Calculated properties

XeF2 adsorbed on amorphous SiO2 with 4.1 OH per nm², coverage 0.69 per nm², reacted: split into XeF (on O) and F (on Si), 1 Xe-F bond opened by ωB97M-V//r2SCAN+rVV10 (remark: the same calculation in r2SCAN+rVV10 missed its lab check; one small patch, and a learned potential made the glass; the surface is metastable, as it has a lower form; other products may be lower) → reactive adsorption energy from the gas (negative if exothermic) -1.03 eV
gas-phase DEA reaction PFBr₂ + e⁻ → PFBr + Br⁻ by PBE0-D3(BJ)//ωB97X-D3(BJ) (remark: not checked against measurements) → thermochemical threshold energy at 0 K -0.49 eV
gas-phase reaction Ir(MeCp)(chd) → Ir(chd) + MeCp, chd: 1,3-cyclohexadiene by a collision-limit estimate on r2SCAN-D4//PBE0-D3(BJ) with Lindemann falloff (remark: not checked against measurements) → log10 of an upper bound on the rate constant in s⁻¹ (300 °C, in 100 Pa of N2) -23.3
Mo in place of one Al atom 2.5 Å below the Al/Sc-terminated Al3Sc(111) surface by rev-vdW-DF2 → height of Mo above the clean surface's top atoms -2.51 Å, displacement of Mo from the lattice site 0.01 Å, distance from Mo to the nearest Sc 2.81 Å, distance from Mo to the nearest Al 2.82 Å, Bader charge of Mo -1.12 e, largest displacement of a host atom 0.14 Å
CaTiO₃-based perovskite alloy with 1 La on the Ca sublattice and 1 Al on the Ti sublattice per 8 formula units, one special quasirandom structure, stress-free geometry, space group P1, pseudocubic a ≤ b ≤ c, mechanically clamped single domain at 0 K by DFT-PBEsol (remark: the same calculation in r2SCAN+rVV10 missed its lab check; a very soft mode makes the permittivity uncertain along one axis; functionals disagree over twofold along one direction; the cell is polar, so this may be a frozen ferroelectric's response; r2SCAN+rVV10 overestimates undoped CaTiO3's permittivity) → mean static permittivity 277, static permittivity along a 220, static permittivity along b 464, static permittivity along c 147
clean mixed-dimer InP(001)-(2×4) surface, neutral As atom on P's site, surface cell area 2.77 nm² by r2SCAN+rVV10 → mean length of the As atom's bonds to the host (in the top atomic layer) 2.65 Å, mean length of the As atom's bonds to the host (in the third atomic layer) 2.68 Å, mean length of the As atom's bonds to the host (in the fifth atomic layer) 2.63 Å, mean length of the As atom's bonds to the host (in the seventh atomic layer) 2.62 Å
pair of neutral B and Sn atoms in vacuum, lowest electronic state found, head-on collision, vs. center-of-mass energy by scalar-relativistic PBE0 (remark: not checked against measurements) → distance of closest approach (at 1000 eV) 0.3989 Å, distance of closest approach (at 3000 eV) 0.2527 Å
freestanding (0001)-oriented film of wurtzite GaN (P63mc, 10 cation layers thick), 2×2 cell, adsorbates: OH⁻ (positive face) and H⁺ (negative face), coverage 3 per 35 Å² on each face by r2SCAN+rVV10 (remark: not checked against measurements) → mean cation Bader charge in cation layer 1 (counted from the polarization's positive face) 1.69 e, mean cation Bader charge in cation layer 2 (counted from the polarization's positive face) 1.62 e, mean cation Bader charge in cation layer 3 (counted from the polarization's positive face) 1.62 e, mean cation Bader charge in cation layer 4 (counted from the polarization's positive face) 1.62 e, mean cation Bader charge in cation layer 5 (counted from the polarization's positive face) 1.62 e, mean cation Bader charge in cation layer 6 (counted from the polarization's positive face) 1.62 e
lone cobalt (Co) atom on free-standing pristine graphene, lattice stretched 2% in both in-plane directions by HSE06+rVV10 on r2SCAN+rVV10 geometries (remark: not checked against measurements; assumes that the spin changes freely) → barrier to pass through the sheet from where it lands 7.26 eV
YPtSi (space group Pnma), r2SCAN structure, axes b < a < c by DFT-PBEsol → mean Fermi velocity 5.40 ×10⁵ m/s
gas-phase DEA reaction MoBr(CO)₃ + e⁻ → Mo(CO)₃ + Br⁻ by B2GP-PLYP-D3(BJ)//ωB97X-D3(BJ) (remark: not checked against measurements) → thermochemical threshold energy at 0 K -0.24 eV
antipolar Pbca HfO₂ (100) slab in vacuum (6 cation layers), orientation given for a 10.0 × 5.2 × 5.0 Å bulk cell, each surface with 2 NH in place of 2 O per 26 Å² by one-shot HSE06 on r2SCAN+rVV10 orbitals and geometries (remark: this method missed its lab check; sensitive to the arrangement of H; the k-mesh can miss a band edge) → ionisation energy (from the bulk band edge, mean of both faces) 7.10 eV
YAG (YAG) (space group Ia3̄d), titanium-for-aluminum substitution, Wyckoff site 16a, coordination number 6 with O ligands, mean distance 1.92 Å, each chemical potential equal to the energy per atom of the pure element by rev-vdW-DF2 with HSE06 band edges (remark: not checked against measurements) → formation energy with Fermi level in mid gap -0.48 eV, most stable charge with Fermi level in mid gap 1 e
SiN(C(CH₃)(NCH₃))(CH₃) adsorbed at the (111) facet of Rh by rev-vdW-DF2 (remark: this method missed its lab check) → formation energy (against CH4(g), NH3(g), SiH4(g) and H2(g)) 1.55 eV
C at the asymmetric 86° grain boundary (8 -9 1 5)/(4 -3 -1 -15) in hcp Ru, lowest arrangement found, 3.86 solute atoms per nm² by LAK + Landauer transport (remark: the same calculation in r2SCAN missed its lab check on pure metals' clean boundaries; the solute changed the boundary's structure) → specific resistance added to the clean boundary's -0.019 fΩ m², specific resistance 0.803 fΩ m², mean electron reflection probability (incident from the (8 -9 1 5) grain) 53.9 %, mean electron reflection probability (incident from the (4 -3 -1 -15) grain) 59.9 %, Landauer conductance per area 0.7087 ×10¹⁵ S/m²
Nb (space group Im-3m), free-standing 0.79 nm diameter [100] nanowire, 9 atoms per repeat, 300 K, current along the wire by DFT-r2SCAN (remark: not checked against measurements; magnetic here, unlike the bulk, perhaps spuriously; functionals differ widely on its moments; another spin state competes; the k-mesh may miscount a channel) → ballistic conductance 8.23 G₀, ballistic conductance per cross-sectional area 1.29 ×10¹⁵ S/m², ratio to the bulk's ballistic conductance per area 0.674, ratio to the bulk's conductivity (at the same constant relaxation time) 0.643, share of the ballistic conductance in the majority spin channel 39 %
gaseous Ta(NEt)F3, name: (ethylimido)trifluorotantalum by r2SCAN-D4//ωB97X-D3(BJ) (remark: not checked against measurements) → vertical ionization energy 9.64 eV, adiabatic ionization energy 9.00 eV, adiabatic electron affinity 0.60 eV, anion vertical detachment energy 2.00 eV
β-gallium oxide, nitrogen-for-oxygen substitution, Wyckoff letter i, multiplicity 4, bonded to 3 Ga, mean bond length 1.87 Å by DFT-HSE06 → distance from the N atom to its nearest neighbour, O (charge +1) 1.53 Å, displacement of the N atom from the lattice site (charge +1) 0.59 Å, distance from the N atom to its nearest neighbour, Ga (charge 0) 1.88 Å, displacement of the N atom from the lattice site (charge 0) 0.03 Å, distance from the N atom to its nearest neighbour, Ga (charge -1) 1.80 Å, displacement of the N atom from the lattice site (charge -1) 0.06 Å
PF* dissociation to F* and P* on the Ir(111) surface by harmonic transition-state theory on RPBE//rev-vdW-DF2 → log10 of the forward rate constant in s⁻¹ (200 °C) 1.5, log10 of the forward rate constant in s⁻¹ (300 °C) 3.5, log10 of the forward rate constant in s⁻¹ (400 °C) 4.9, log10 of the backward rate constant in s⁻¹ (300 °C, per site at unit coverages) 8.7
Hf₀.₅Zr₀.₅O₂:(In,Ta) in the polar Pca2₁ phase, on 12.5% and 12.5% of cation sites respectively, unstressed, disorder represented by a single Hf₁₂Zr₁₂In₄Ta₄O₆₄ quasirandom cell by DFT (LDA) (remark: not checked against measurements) → Hill bulk modulus 215 GPa, Hill shear modulus 108 GPa
θ-tantalum nitride (space group P6̄m2), phosphorus-for-tantalum substitution by DFT-r2SCAN (remark: not checked against measurements) → relaxation volume 0.8 Å³, local moment on the solute 0.0 μB, change in the total moment from the defect 0.3 μB, slope of the formation energy with tensile biaxial strain in the (001) plane -38 meV/%, slope of the formation energy with tensile strain under uniaxial stress along [100] (minimum over orientations) -17 meV/%, slope of the formation energy with tensile strain under uniaxial stress along [100] (maximum over orientations) -6 meV/%
tetragonal WSi₂(112) slab with Si termination and a SiF adsorbate layer, 1.24 nm² surface supercell by r2SCAN+rVV10//rev-vdW-DF2 (remark: not checked against measurements; lies above a mixture of thinner and denser layers in rev-vdW-DF2; may be far too high, as forms that rebuild the surface were set aside) → mean formation energy per adsorbate (6.4 per nm², against HF(g), SiH4(g) and H2(g)) -1.43 eV
gaseous c-C4H6F2, name: 1,1-difluorocyclobutane by binary-encounter-Bethe (BEB) theory on Hartree-Fock orbitals with an ωB97M-V threshold (remark: not checked against measurements) → total electron-impact ionization cross section at 12 eV 0.0540 Å², total electron-impact ionization cross section at 15 eV 0.537 Å², total electron-impact ionization cross section at 20 eV 2.15 Å², total electron-impact ionization cross section at 30 eV 5.49 Å², total electron-impact ionization cross section at 50 eV 8.91 Å², total electron-impact ionization cross section at 70 eV 10.1 Å²
yttrium aluminum nitride YAl₃N₄ (space group Cm), carbon-for-nitrogen substitution, ordered alloy, lattice site 2a, coordination shell Al ×2, Y ×2 at avg. 1.99 Å by DFT-HSE06 (remark: not checked against measurements) → zero phonon line (hole capture at charge -1) 2.12 eV, relaxation energy (hole capture at charge -1) 0.57 eV, mean phonon energy (hole capture at charge -1) 70 meV, lower bound on the Huang Rhys factor (hole capture at charge -1) 8.1, classical barrier to nonradiative capture (hole capture at charge -1) 1.06 eV, emission peak if radiative (hole capture at charge -1) 1.55 eV